{"formula": "zinc-blende BN", "case": "+3% (111) biaxial strain", "xc": "PBE", "strain energy [meV per atom]": 31.50, "mean in-plane normal stress in the tension-positive convention [GPa]": 26.84}
{"formula": "Ni9Sn2Sb", "sg": "I4/mmm, #139", "case": "-1.5% strain applied along the [100] axis", "xc": "PBE", "strain energy [meV per atom]": 1.119, "uniaxial stress (tension positive) [GPa]": -1.766}
{"formula": "ordered MgGe0.5Si0.5O3", "sg": "R3, #146", "case": "sheared by +3% between the [11-20] and [0001] axes", "xc": "rigid-ion Morse (force field)", "strain energy [meV per atom]": 1.746, "shear component of the stress tensor [GPa]": 1.951}
{"formula": "h-BN-type MgO", "case": "+2.25% strain applied along the [0001] axis", "xc": "MACE-MPA-0 (machine-learned potential)", "strain energy [meV per atom]": 3.392, "uniaxial stress (tension positive) [GPa]": 4.154}
{"formula": "zinc-blende InP", "sg": "F-43m, #216", "case": "-0.5% (001) biaxial strain", "xc": "PBEsol+D3(BJ)", "strain energy [meV per atom]": 0.353, "mean in-plane normal stress in the tension-positive convention [GPa]": -0.450}
{"formula": "VMoO5", "sg": "P4/n", "case": "+2.4% shear strain between [001] and [110]", "xc": "PET-OMat-S (machine-learned potential)", "strain energy [meV per atom]": 0.318, "shear component of the stress tensor [GPa]": 0.316}
{"formula": "hexagonal Ge2Bi2Te5", "case": "-0.5% (0001) biaxial strain", "xc": "r2SCAN+rVV10", "strain energy [meV per atom]": 0.444, "mean in-plane normal stress in the tension-positive convention [GPa]": -0.402}
{"formula": "ordered GaTe0.5Se0.5", "sg": "P3m1, #156", "case": "+0.8% (0001) biaxial strain", "xc": "r2SCAN+D3(BJ)", "strain energy [meV per atom]": 0.939, "mean in-plane normal stress in the tension-positive convention [GPa]": 0.802}
{"formula": "cubic AlN", "sg": "F-43m, #216", "case": "ε = +2% along [001], all other strain components zero", "xc": "CHGNet 0.3.0+D3(BJ) (machine-learned potential)", "strain energy [meV per atom]": 3.358, "uniaxial stress (tension positive) [GPa]": 5.256}
{"formula": "ordered GaP0.25As0.75", "sg": "Amm2, #38", "case": "-3% (001) biaxial strain", "xc": "GFN1-xTB (tight binding)", "strain energy [meV per atom]": 12.78, "mean in-plane normal stress in the tension-positive convention [GPa]": -3.003}
{"formula": "ordered W0.5Mo1.5N", "sg": "Imm2, #44", "case": "+3% biaxial strain in (001), no Poisson relaxation", "xc": "PET-OMat-S (machine-learned potential)", "strain energy [meV per atom]": 46.16, "mean in-plane normal stress in the tension-positive convention [GPa]": 18.59}
{"formula": "high quartz (SiO2)", "case": "-0.5% strain applied along the [11-20] axis", "xc": "non-SCC DFTB (tight binding)", "strain energy [meV per atom]": 0.125, "uniaxial stress (tension positive) [GPa]": -0.617}
{"formula": "SrLaGaO4", "sg": "I4mm, #107", "case": "+1% (110) biaxial strain", "xc": "PBEsol", "strain energy [meV per atom]": 2.090, "mean in-plane normal stress in the tension-positive convention [GPa]": 2.708}
{"formula": "Mo3C2P", "sg": "R32, #155", "case": "+2% biaxial strain in (0001), no Poisson relaxation", "xc": "PET-OMat-S (machine-learned potential)", "strain energy [meV per atom]": 16.60, "mean in-plane normal stress in the tension-positive convention [GPa]": 10.61}
{"formula": "Sn2GeSiO8", "sg": "I-4", "case": "+1.5% biaxial strain in the (100) plane, other dimensions held", "xc": "PET-OMat-S (machine-learned potential)", "strain energy [meV per atom]": 4.751, "mean in-plane normal stress in the tension-positive convention [GPa]": 4.570}
{"formula": "SrTiO3", "sg": "P4mm", "case": "+1.6% biaxial strain in the (001) plane, other dimensions held", "xc": "HSE06", "remark": "doubtful: it includes the strain energy of another functional's geometry", "strain energy [meV per atom]": 4.987}
{"formula": "ordered InGa0.5Al0.5O3", "sg": "R3, #146", "case": "+2% strain applied along the [0001] axis", "xc": "MACE-MPA-0+D3(BJ) (machine-learned potential)", "strain energy [meV per atom]": 2.821, "uniaxial stress (tension positive) [GPa]": 4.168}
{"formula": "In3AlN4", "sg": "Pm", "case": "+1.5% biaxial strain in the (100) plane", "xc": "GFN1-xTB (tight binding)", "strain energy [meV per atom]": 3.272, "mean in-plane normal stress in the tension-positive convention [GPa]": 2.131}
{"formula": "Zr2Ag", "sg": "I4/mmm, #139", "case": "+2% strain applied along the [100] axis", "xc": "MACE-MPA-0 (machine-learned potential)", "strain energy [meV per atom]": 1.823, "uniaxial stress (tension positive) [GPa]": 1.385}
{"formula": "AlB5N6", "sg": "Cm, #8", "case": "+0.8% (001) biaxial strain", "xc": "MACE-MPA-0 (machine-learned potential)", "strain energy [meV per atom]": 2.087, "mean in-plane normal stress in the tension-positive convention [GPa]": 6.149}
{"formula": "pre-perovskite PbTiO3", "sg": "I4/m, #87", "case": "+2.4% (001) biaxial strain", "xc": "r2SCAN", "strain energy [meV per atom]": 4.012, "mean in-plane normal stress in the tension-positive convention [GPa]": 2.011}
{"formula": "HfZrTiN3", "sg": "P3m1, #156", "case": "-1% strain applied along the [0001] axis", "xc": "PET-MAD-S 1.6 (machine-learned potential)", "strain energy [meV per atom]": 0.962, "uniaxial stress (tension positive) [GPa]": -2.784}
{"formula": "alpha-Ti", "sg": "P63/mmc", "case": "+1% uniaxial strain along [1-100]", "xc": "MEAM (force field)", "strain energy [meV per atom]": 0.662, "uniaxial stress (tension positive) [GPa]": 1.199}
{"formula": "Hf3Ti2MoN6", "sg": "Pm, #6", "case": "-1.6% (010) biaxial strain", "xc": "r2SCAN", "remark": "doubtful", "strain energy [meV per atom]": 9.730}